Mg2C3 (C2/m), Pb_Mg, dopant: Pb, 12.5% by HSE => lattice constant a 4.987 Å, unit cell dimension b 4.803 Å, c-axis lattice parameter 5.211 Å, average of the 6 shortest interatomic distances from the doping site 2.612 Å, volumetric strain based on volume per atom 9.460 %